Simulation summary

[BLYP] lithium pertechnetate [Cmcm]: electron band mass = 2.26 m0
[WC] K2LiP [Cmcm]: electron band mass = 0.19 m0
[r²SCAN+rVV10] carbon dioxide [P4_2/mnm]: electron band mass = 0.70 m0
[WC] MgAg2SiTeSe3 [Cm]: electron band mass = 0.10 m0
[GGA-PBEsol] LiSn2Cl5 [P1], +3% biaxial strain in the (001) plane, other dimensions held: electron band mass = 0.90 m0
[MGGAC] Hg2Be3S4Se [I-4m2]: electron band mass = 0.27 m0
[vdW-DF-cx] MgLa2TiO6 [R-3]: electron band mass = 2.09 m0
[r²SCAN+rVV10] Al2Se5 [C2/m]: electron band mass = 0.29 m0
[AM05] ordered Rb1.5K0.5CuAs [Pm], cell parameters taken from Rb3KCu2P2: electron band mass = 0.35 m0
[HSE06 hybrid DFT] Cs2Ag2HfS4 [C222], on the lattice of Cs2Na2HfS4: electron band mass = 0.38 m0
[r²SCAN+SOC] lanthanum monosilicate [C2/c], +3% biaxial strain parallel to (001): electron band mass = 0.77 m0
[GGA-PBEsol] Cs2CrOBr5 [I4mm] (remark: doubtful): electron band mass = 6.05 m0